{"formula": "hydroxyl-covered monoclinic HfO2(001) with a bridging OH density of 7.6 × 10¹⁴ cm⁻²", "case": "surface O atom (bonded to 2 Hf, and to Ta of the adsorbate; 0.2 Å below the adsorbate-free surface's top heavy atom) beside the adsorbed product of the step O-H* + Ta(NMe2)5 → O-Ta(NMe2)4* + HNMe2, coverage 0.95 per nm²", "xc": "r²SCAN+rVV10", "remark": "the product may have lower forms", "shortest bond length O-Hf [Å]": 2.09, "longest bond length O-Hf [Å]": 2.16, "bond length O-Ta (to the adsorbate) [Å]": 2.07}
{"formula": "4H-silicon carbide", "case": "As_Si-Sc_Si, 4H polytype, charge +1, spin 1/2, on the hexagonal site of Si and the quasi-cubic site of Si, about Cs symmetry, nucleus: Si with 4 C at 1.87 to 1.89 Å, 4.5 Å from the atom with the most spin, mean of 2 alike", "xc": "PBEsol on HSE06 geometries", "net spin on the atom (in its Voronoi cell) [electrons]": 0.010}
{"formula": "the reaction TiF2* + H* → TiF* + HF* on Si/Ti-terminated C54-TiSi2(131) (axes a < b < c)", "xc": "harmonic transition-state theory on optB88-vdW//rev-vdW-DF2", "remark": "the same calculation in rev-vdW-DF2 missed its lab check on barriers", "log10 of the forward rate constant in s⁻¹ (200 °C, per site at unit coverages)": -16.3, "log10 of the forward rate constant in s⁻¹ (300 °C, per site at unit coverages)": -11.1, "log10 of the forward rate constant in s⁻¹ (400 °C, per site at unit coverages)": -7.4, "log10 of the backward rate constant in s⁻¹ (300 °C, per site at unit coverages)": 9.8}
{"formula": "amorphous 1:3:6 indium-gallium-zinc oxide", "case": "Zn atom (neighbours O at 1.88, 1.88 and 1.90 Å; nearest metal Zn at 2.80 Å; 1.69 Å from the defect) at an O vacancy with one H 4.0 Å away (charge 0; as H on metal; the missing O was bonded to 1 Ga and 3 Zn; the metals nearest to the vacant site are Zn at 1.6 Å, Zn at 1.7 Å, Zn at 1.8 Å, Zn at 3.5 Å and Zn at 3.5 Å)", "xc": "HSE06 on r²SCAN geometries", "remark": "not checked against measurements; a learned potential made the glass; the isotropic part lacks core polarization; this form is never the stable one in HSE06", "isotropic ⁶⁷Zn hyperfine coupling [MHz]": -8.2, "principal ⁶⁷Zn hyperfine value (smallest in size) [MHz]": -1.7, "principal ⁶⁷Zn hyperfine value (middle in size) [MHz]": -10.4, "principal ⁶⁷Zn hyperfine value (largest in size) [MHz]": -12.6}
{"formula": "galena (PbS)", "sg": "Fm-3m", "case": "interstitial As", "xc": "HSE", "remark": "a lower state may be missing; the guest may have taken a host atom's site; a further charge may be stable; this method missed its lab check", "highest stable charge [e]": 3}
{"formula": "bixbyite In2O3 exposing an adsorbate-free (111) plane", "case": "Cl atom (in Cl3Zr; bonded to Zr) of reacted ZrCl4 (split into Cl3Zr (on In and O) and Cl (on In)), coverage 0.56 per nm²", "xc": "PBEsol ΔSCF on r²SCAN+rVV10 geometries", "remark": "not checked against measurements; other products may be lower", "core-level Cl 2p3/2 binding-energy shift (relative to Cl bonded to Zr in gaseous ZrCl4) [eV]": -2.32}
{"formula": "InAlP2(P-4m2):Si_P 1.56%, 3.4×10²⁰ cm⁻³", "case": "ordered alloy, periodic array of neutral dopants, at the undoped r2SCAN lattice, no spin-orbit coupling", "xc": "r²SCAN", "remark": "not checked against measurements", "share of the conduction band edge on Si [%]": 0.3, "spin splitting of the conduction band edge (minority minus majority) [eV]": 0.006}
{"formula": "MoSi2 (molybdenum disilicide)", "sg": "I4/mmm", "case": "free-standing 1.19 nm thick (101) film, 12 atomic layers, both faces Si-terminated and cut 0.99 Å above the next Mo layer, with 7.4 Cl atoms/nm² adsorbed in an ordered layer on the top face, 300 K, current along [010]", "xc": "PBEsol on rescaled r²SCAN geometries", "remark": "not checked against measurements; the adsorbed atoms are so close that they probably repel and overlap", "ballistic conductance per width (Fermi level shifted by -0.2 eV) [G₀/nm]": 5.74, "ballistic conductance per width (Fermi level shifted by -0.1 eV) [G₀/nm]": 5.48, "ballistic conductance per width (Fermi level shifted by +0.1 eV) [G₀/nm]": 3.95, "ballistic conductance per width (Fermi level shifted by +0.2 eV) [G₀/nm]": 3.49}
{"formula": "amorphous 2:3:1 indium-gallium-zinc oxide", "case": "O atom (neighbours Ga at 1.86 Å (which has 4 O), Ga at 1.90 Å (4 O), Ga at 2.09 Å (5 O)), defect-free, quenched sample 7, 1 eV broadening, energy scale calibrated to ZnO's measured peak", "xc": "LAK with a full core hole on r²SCAN geometries", "remark": "not checked against measurements; a learned potential made the glass", "peak cross-section of the O K-edge absorption (1st of 3 peaks) [Mb]": 1.54, "peak cross-section of the O K-edge absorption (2nd of 3 peaks) [Mb]": 0.82, "peak cross-section of the O K-edge absorption (3rd of 3 peaks) [Mb]": 0.49}
{"formula": "beta-silicon nitride", "sg": "P6_3/m", "case": "Hf_Si-Hf_Si, charge -2, atom: Hf with 5 N at 1.99 to 2.75 Å, part of the defect", "xc": "r²SCAN ΔSCF", "remark": "such values missed their lab check, which had only other elements; the frozen core may make Hf's shifts 10 to 20% too large", "core-level Hf 4f binding-energy shift (relative to Hf on Si's site at charge 0) [eV]": -1.90, "initial-state part of the Hf 4f shift (relative to Hf on Si's site at charge 0) [eV]": -1.66, "final-state (screening) part of the Hf 4f shift (relative to Hf on Si's site at charge 0) [eV]": -0.24}
{"formula": "Ge (germanium)", "case": "B_Ge-S_Ge, in its lowest form at each charge", "xc": "DD-r²SCAN", "lowest principal value of the elastic dipole (positive if it expands the crystal) (charge +1, Fermi level at the valence band top) [eV]": -9.9, "middle principal value of the elastic dipole (positive if it expands the crystal) (charge +1, Fermi level at the valence band top) [eV]": -9.9, "highest principal value of the elastic dipole (positive if it expands the crystal) (charge +1, Fermi level at the valence band top) [eV]": 1.5}
{"formula": "clean Ir(111)", "case": "band of the Mo-O stretch of O bonded to Ir and Mo (one mode per cell) at the reacting site after the step MoO2Cl2 → MoOCl2* + O*, 1.0 nm² cell", "xc": "GGA-PBEsol", "remark": "such values missed their lab check in r2SCAN+rVV10; the product may have lower forms", "harmonic wavenumber [cm-1]": 818}
{"formula": "bare TiO2 anatase (101) surface", "case": "O atom (in C9H21O3Ti; bonded to C and Ti, and to Ti of the surface; one of 2 alike) of the adsorbed product of the step Ti(OiPr)4 → Ti(OiPr)3* + OiPr*, coverage 0.86 per nm²", "xc": "r²SCAN ΔSCF on r²SCAN+rVV10 geometries", "remark": "its lab check passed, but had no case like this; the product may have lower forms", "core-level O 1s binding energy (from the vacuum level of the adsorbate-free surface, calibrated to one measured line) [eV]": 537.01, "core-level O 1s binding-energy shift (relative to the substrate's own line) [eV]": 1.43, "initial-state part of the O 1s shift (relative to the substrate's own line) [eV]": 0.68, "final-state (screening) part of the O 1s shift (relative to the substrate's own line) [eV]": 0.75}
{"formula": "Se-doped Ge (Fd-3m, 6.8×10²⁰ cm⁻³, 1.56 at.% substitutional Se)", "case": "periodic array of neutral dopants, at the undoped r2SCAN lattice, no spin-orbit coupling, conduction band edge taken at L", "xc": "HSE06 on r²SCAN geometries", "remark": "not checked against measurements; the band edge that is followed isn't the host's outermost in this method", "calculated band gap of the undoped host [eV]": 0.734}
{"formula": "amorphous In-Ga-O with In:Ga = 3:1", "case": "In atom (bonded to 6 O; 3.19 Å from the defect) at an O vacancy (charge +2; the missing O was bonded to 3 In; nearest metals In at 2.5 Å, In at 2.6 Å, In at 2.9 Å, Ga at 3.1 Å and In at 3.2 Å)", "xc": "LAK on r²SCAN geometries", "remark": "such values missed their lab check, which had only other elements; a learned potential made the glass; includes a lasting rearrangement of the glass", "quadrupole coupling C_Q of ¹¹⁵In [MHz]": 181}
{"formula": "amorphous In-Zn-O with In:Zn = 5:1", "case": "In atom (bonded to 5 O; 3.31 Å from the defect) at an O vacancy holding one H (charge +1; as H on metal; the missing O was bonded to 2 In and 1 Zn; nearest metals Zn at 1.9 Å, In at 2.2 Å, In at 2.5 Å, Zn at 3.2 Å and In at 3.2 Å)", "xc": "HSE06 on r²SCAN geometries", "remark": "such values missed their lab check, which had only other elements; a learned potential made the glass; the sign means little, as η is near 1", "quadrupole coupling C_Q of ¹¹⁵In [MHz]": 181}